Simulation summary

Task: estimate the r2SCAN+U result for Ni2Mn3O8 (C2/m).
Answer: elongation of the equilibrium morphology 1.011, flatness of the Wulff construction 1.98, dominant facet family's share of the equilibrium crystal shape (ECS) area 36 %, weighted surface energy γ̄ (Wulff shape) 1.14 J/m^2, formation energy at a particle size of 5 nm -1.569 eV/atom and Wulff shape sphericity Ψ 0.86

Q: What does DFT-r2SCAN give for scandium monosilicide (No. 62)?
A: The elongation of the equilibrium morphology is 1.07, the flatness of the Wulff construction is 1.13, the dominant facet family's share of the equilibrium crystal shape (ECS) area is 31 %, the weighted surface energy γ̄ (Wulff shape) is 1.43 J/m^2, the formation energy at a particle size of 5 nm is -0.656 eV/atom and the Wulff shape sphericity Ψ is 0.93.

Task: estimate the DFT-r2SCAN result for chalcopyrite silver gallium telluride.
Answer: elongation of the equilibrium morphology 1.16, flatness of the Wulff construction 1, dominant facet family's share of the equilibrium crystal shape (ECS) area 44 %, weighted surface energy γ̄ (Wulff shape) 0.30 J/m^2 and Wulff shape sphericity Ψ 0.92

Q: What does DFT-r2SCAN give for Bi5Ti2O12 (No. 12)?
A: The elongation of the equilibrium morphology is 1.15, the flatness of the Wulff construction is 1.48, the dominant facet family's share of the equilibrium crystal shape (ECS) area is 29 %, the weighted surface energy γ̄ (Wulff shape) is 0.403 J/m^2, the formation energy at a particle size of 5 nm is -1.820 eV/atom and the Wulff shape sphericity Ψ is 0.89.

Q: What does DFT-r2SCAN give for calcium cyanamide (No. 166)?
A: The elongation of the equilibrium morphology is 1.64, the flatness of the Wulff construction is 1, the dominant facet family's share of the equilibrium crystal shape (ECS) area is 100 %, the weighted surface energy γ̄ (Wulff shape) is 0.49 J/m^2, the formation energy at a particle size of 5 nm is -0.956 eV/atom and the Wulff shape sphericity Ψ is 0.77.

Task: estimate the r2SCAN+rVV10 result for Sc6Se2S3 (No. 12).
Answer: elongation of the equilibrium morphology 1.01, flatness of the Wulff construction 1.005, weighted surface energy γ̄ (Wulff shape) 0.79 J/m^2 and formation energy at a particle size of 5 nm -1.687 eV/atom

Task: estimate the DFT-r2SCAN result for Ti8GeSi7 (P-1).
Answer: elongation of the equilibrium morphology 1.23, flatness of the Wulff construction 1.01, weighted surface energy γ̄ (Wulff shape) 1.76 J/m^2, formation energy at a particle size of 5 nm -0.552 eV/atom and Wulff shape sphericity Ψ 0.89

Task: estimate the r2SCAN+rVV10 result for BaGdAgTe3 (No. 63).
Answer: elongation of the equilibrium morphology 1.06, flatness of the Wulff construction 1.1, dominant facet family's share of the equilibrium crystal shape (ECS) area 38 %, weighted surface energy γ̄ (Wulff shape) 0.54 J/m^2, formation energy at a particle size of 5 nm -1.339 eV/atom and Wulff shape sphericity Ψ 0.907

Task: estimate the DFT-r2SCAN result for Pd8Se (No. 139) (remark: with most of the surface rearranged).
Answer: elongation of the equilibrium morphology 1.01, weighted surface energy γ̄ (Wulff shape) 1.16 J/m^2, formation energy at a particle size of 5 nm 0.115 eV/atom and Wulff shape sphericity Ψ 0.96

Q: What does r2SCAN+rVV10 give for LaGaSn (P3m1)?
A: The elongation of the equilibrium morphology is 1, the flatness of the Wulff construction is 1.015, the dominant facet family's share of the equilibrium crystal shape (ECS) area is 37 %, the weighted surface energy γ̄ (Wulff shape) is 1.01 J/m^2, the formation energy at a particle size of 5 nm is -0.615 eV/atom and the Wulff shape sphericity Ψ is 0.94.

Task: estimate the DFT-r2SCAN result for BaTiN2 (P4/nmm).
Answer: elongation of the equilibrium morphology 1, flatness of the Wulff construction 2.544, dominant facet family's share of the equilibrium crystal shape (ECS) area 57 %, weighted surface energy γ̄ (Wulff shape) 0.75 J/m^2, formation energy at a particle size of 5 nm -1.410 eV/atom and Wulff shape sphericity Ψ 0.77

Task: estimate the DFT-r2SCAN result for W2BeB (No. 38).
Answer: elongation of the equilibrium morphology 1.01, flatness of the Wulff construction 1.02, dominant facet family's share of the equilibrium crystal shape (ECS) area 48 %, weighted surface energy γ̄ (Wulff shape) 3.327 J/m^2, formation energy at a particle size of 5 nm -0.092 eV/atom and Wulff shape sphericity Ψ 0.94

Q: What does DFT-r2SCAN give for YIrGe2 (No. 71)?
A: The elongation of the equilibrium morphology is 1.24, the flatness of the Wulff construction is 1.082, the dominant facet family's share of the equilibrium crystal shape (ECS) area is 32 %, the weighted surface energy γ̄ (Wulff shape) is 1.36 J/m^2, the formation energy at a particle size of 5 nm is -0.668 eV/atom and the Wulff shape sphericity Ψ is 0.94.

Q: What does r2SCAN+rVV10 give for Sc5SbSe5 (No. 12)?
A: The elongation of the equilibrium morphology is 1.03, the flatness of the Wulff construction is 1.14, the dominant facet family's share of the equilibrium crystal shape (ECS) area is 36 %, the weighted surface energy γ̄ (Wulff shape) is 0.625 J/m^2, the formation energy at a particle size of 5 nm is -1.647 eV/atom and the Wulff shape sphericity Ψ is 0.81.

Q: What does r2SCAN+rVV10 give for Sr2MgUO6 (No. 14)?
A: The elongation of the equilibrium morphology is 1.02, the flatness of the Wulff construction is 1.01, the dominant facet family's share of the equilibrium crystal shape (ECS) area is 16 %, the weighted surface energy γ̄ (Wulff shape) is 1.31 J/m^2, the formation energy at a particle size of 5 nm is -3.215 eV/atom and the Wulff shape sphericity Ψ is 0.959.

Task: estimate the r2SCAN+U result for BaAg2O4 (No. 88).
Answer: elongation of the equilibrium morphology 1.11, flatness of the Wulff construction 1, dominant facet family's share of the equilibrium crystal shape (ECS) area 59 %, weighted surface energy γ̄ (Wulff shape) 1.00 J/m^2, formation energy at a particle size of 5 nm -1.037 eV/atom and Wulff shape sphericity Ψ 0.93

Task: estimate the r2SCAN+rVV10 result for YHfN2 (No. 166).
Answer: elongation of the equilibrium morphology 1.01, flatness of the Wulff construction 1, dominant facet family's share of the equilibrium crystal shape (ECS) area 98 %, weighted surface energy γ̄ (Wulff shape) 1.69 J/m^2, formation energy at a particle size of 5 nm -1.877 eV/atom and Wulff shape sphericity Ψ 0.81

Task: estimate the r2SCAN+rVV10 result for La2NiSb2 (No. 194).
Answer: elongation of the equilibrium morphology 1.01, flatness of the Wulff construction 1, dominant facet family's share of the equilibrium crystal shape (ECS) area 45 %, weighted surface energy γ̄ (Wulff shape) 1.04 J/m^2, formation energy at a particle size of 5 nm -0.942 eV/atom and Wulff shape sphericity Ψ 0.95

Q: What does r2SCAN+rVV10 give for Ba2AgO2Br2 (No. 139)?
A: The elongation of the equilibrium morphology is 1, the flatness of the Wulff construction is 2.77, the dominant facet family's share of the equilibrium crystal shape (ECS) area is 57 %, the weighted surface energy γ̄ (Wulff shape) is 0.44 J/m^2, the formation energy at a particle size of 5 nm is -2.015 eV/atom and the Wulff shape sphericity Ψ is 0.77.

Task: estimate the DFT-r2SCAN result for Ta3GeN (Cmcm).
Answer: elongation of the equilibrium morphology 1.53, flatness of the Wulff construction 1.04, dominant facet family's share of the equilibrium crystal shape (ECS) area 67 %, weighted surface energy γ̄ (Wulff shape) 1.597 J/m^2, formation energy at a particle size of 5 nm -0.504 eV/atom and Wulff shape sphericity Ψ 0.86

Task: estimate the r2SCAN+U result for rubidium tetrafluorobromate (No. 140).
Answer: elongation of the equilibrium morphology 1.391, flatness of the Wulff construction 1, dominant facet family's share of the equilibrium crystal shape (ECS) area 57 %, weighted surface energy γ̄ (Wulff shape) 0.16 J/m^2, formation energy at a particle size of 5 nm -1.727 eV/atom and Wulff shape sphericity Ψ 0.89

Task: estimate the r2SCAN+rVV10 result for ScCoC2 (P4/nmm).
Answer: elongation of the equilibrium morphology 1, flatness of the Wulff construction 1.012, weighted surface energy γ̄ (Wulff shape) 1.97 J/m^2 and formation energy at a particle size of 5 nm -0.207 eV/atom

Q: What does DFT-r2SCAN give for HfZrO4 (P-1)?
A: The elongation of the equilibrium morphology is 1.06, the flatness of the Wulff construction is 1.12, the dominant facet family's share of the equilibrium crystal shape (ECS) area is 26 %, the weighted surface energy γ̄ (Wulff shape) is 1.332 J/m^2, the formation energy at a particle size of 5 nm is -3.640 eV/atom and the Wulff shape sphericity Ψ is 0.88.

Task: estimate the r2SCAN+rVV10 result for Y3ThBi4 (No. 65).
Answer: elongation of the equilibrium morphology 1.03, flatness of the Wulff construction 1.002, dominant facet family's share of the equilibrium crystal shape (ECS) area 67 %, weighted surface energy γ̄ (Wulff shape) 0.70 J/m^2, formation energy at a particle size of 5 nm -0.843 eV/atom and Wulff shape sphericity Ψ 0.81

Task: estimate the DFT-r2SCAN result for Nb3S5 (No. 1) (remark: with most of the surface rearranged).
Answer: elongation of the equilibrium morphology 1.05, flatness of the Wulff construction 1.69, dominant facet family's share of the equilibrium crystal shape (ECS) area 26 %, weighted surface energy γ̄ (Wulff shape) 0.94 J/m^2, formation energy at a particle size of 5 nm -1.166 eV/atom and Wulff shape sphericity Ψ 0.89

Q: What does DFT-r2SCAN give for Zr10C9 (No. 15)?
A: The elongation of the equilibrium morphology is 1, the flatness of the Wulff construction is 1, the dominant facet family's share of the equilibrium crystal shape (ECS) area is 65 %, the weighted surface energy γ̄ (Wulff shape) is 1.77 J/m^2, the formation energy at a particle size of 5 nm is -0.761 eV/atom and the Wulff shape sphericity Ψ is 0.81.

Q: What does DFT-r2SCAN give for GdZrNi2As2 (No. 194)?
A: The elongation of the equilibrium morphology is 1, the flatness of the Wulff construction is 1.12, the weighted surface energy γ̄ (Wulff shape) is 1.518 J/m^2, the formation energy at a particle size of 5 nm is -0.902 eV/atom and the Wulff shape sphericity Ψ is 0.93.

Task: estimate the r2SCAN+U result for TiSn2O6 (No. 136).
Answer: elongation of the equilibrium morphology 1.39, flatness of the Wulff construction 1, dominant facet family's share of the equilibrium crystal shape (ECS) area 48 %, weighted surface energy γ̄ (Wulff shape) 1.27 J/m^2, formation energy at a particle size of 5 nm -2.263 eV/atom and Wulff shape sphericity Ψ 0.90

Task: estimate the DFT-r2SCAN result for CaMgF4 (C2/c).
Answer: elongation of the equilibrium morphology 1.255, flatness of the Wulff construction 1.02, dominant facet family's share of the equilibrium crystal shape (ECS) area 46 %, weighted surface energy γ̄ (Wulff shape) 0.61 J/m^2, formation energy at a particle size of 5 nm -3.941 eV/atom and Wulff shape sphericity Ψ 0.89

Q: What does r2SCAN+rVV10 give for MgZnSn2As4 (No. 82)?
A: The elongation of the equilibrium morphology is 1.04, the flatness of the Wulff construction is 1, the dominant facet family's share of the equilibrium crystal shape (ECS) area is 32 %, the weighted surface energy γ̄ (Wulff shape) is 0.82 J/m^2, the formation energy at a particle size of 5 nm is -0.151 eV/atom and the Wulff shape sphericity Ψ is 0.96.

Task: estimate the DFT-r2SCAN result for Y2Ir3Si5 (No. 72).
Answer: elongation of the equilibrium morphology 1.11, flatness of the Wulff construction 1.028, dominant facet family's share of the equilibrium crystal shape (ECS) area 25 %, weighted surface energy γ̄ (Wulff shape) 1.63 J/m^2, formation energy at a particle size of 5 nm -0.835 eV/atom and Wulff shape sphericity Ψ 0.95

Q: What does DFT-r2SCAN give for TaO (Pm-3m)?
A: The elongation of the equilibrium morphology is 1, the flatness of the Wulff construction is 1, the dominant facet family's share of the equilibrium crystal shape (ECS) area is 52 %, the weighted surface energy γ̄ (Wulff shape) is 1.998 J/m^2, the formation energy at a particle size of 5 nm is -1.961 eV/atom and the Wulff shape sphericity Ψ is 0.92.